DFT results

Calculations on Y on Al's site in wurtzite AlN in P63mc (neutral) with r²SCAN + T-matrix (remark: not checked against measurements) yield a resonance frequency for phonon scattering of 3.8 THz.

Calculations on Cl_C in 3C-SiC (charge +1) with PBEsol (partly with r²SCAN force constants) + T-matrix (remark: not checked against measurements; the defect's scattering is probably a little low; a weak resonance can come from the cell's size; from a small supercell, whose images affect the defect strongly) yield a resonance frequency for phonon scattering of 5.6 THz.

With HSE06 (partly with r²SCAN force constants) + T-matrix, we obtain for interstitial C in diamond cubic Si in Fd-3m (neutral) (remark: not checked against measurements; rough, as its electronic state depends on the k-points; rough, as an atom is too loosely held to be harmonic) a resonance frequency for phonon scattering of 2.6 THz.

Calculations on B_As in As1 Ga1 (charge -2) with HSE06 (partly with r²SCAN force constants) + T-matrix (remark: not checked against measurements; the defect's scattering is probably a little low; a weak resonance can come from the cell's size) yield a resonance frequency for phonon scattering of 3.7 THz.

With HSE06 (partly with r²SCAN force constants) + T-matrix, we obtain for Ag on Mg's site in MgO in Fm-3m (charge -1) (remark: not checked against measurements; the defect's scattering is probably a little low; a weak resonance can come from the cell's size) a resonance frequency for phonon scattering of 3.3 THz.

With HSE06 (partly with r²SCAN force constants) + T-matrix, we obtain for Y on B's site in zinc-blende BP in F-43m (neutral, Y relaxed off the site) (remark: not checked against measurements; from a small supercell, whose images affect the defect strongly) a resonance frequency for phonon scattering of 2.5 THz.

With r²SCAN + T-matrix, we obtain for H_N in β-Si₃N₄ (2c (on the threefold axis) N site, charge +2) (remark: not checked against measurements; the defect's scattering is probably a little low; a weak resonance can come from the cell's size; this method makes the pure crystal's conductivity far too high; rough, as a distortion around the defect is nearly unstable) a resonance frequency for phonon scattering of 4.5 THz.

With PBEsol (partly with r²SCAN force constants) + T-matrix, we obtain for P on As's site in zinc-blende InAs in F-43m (neutral) (remark: not checked against measurements; the host's gap nearly or wholly closes in this functional) a resonance frequency for phonon scattering of 2.2 THz.

Calculations on Sr_C in cubic diamond (C) (charge -1, 1 unpaired electron) with r²SCAN + T-matrix (remark: not checked against measurements; leaves out scattering by the defect's spin or reorientation; its structure depends on the supercell's size) yield a resonance frequency for phonon scattering of 3.7 THz.

Calculations on Au_Al in alpha-Al₂O₃ (charge -2, Au relaxed off the site) with PBEsol (partly with r²SCAN force constants) + T-matrix (remark: not checked against measurements; the defect's scattering is probably a little low; a weak resonance can come from the cell's size) yield a resonance frequency for phonon scattering of 2.3 THz.

With r²SCAN + T-matrix, we obtain for Cuᵢ in c-BN (charge +1) (remark: not checked against measurements; the defect's scattering is probably a little low; a weak resonance can come from the cell's size) a resonance frequency for phonon scattering of 2.3 THz.

With PBEsol (partly with r²SCAN force constants) + T-matrix, we obtain for In on Si's site in zinc-blende GeSi in F-43m (ordered model, charge -1) (remark: not checked against measurements; the real, disordered material conducts heat much less well) a resonance frequency for phonon scattering of 1.8 THz.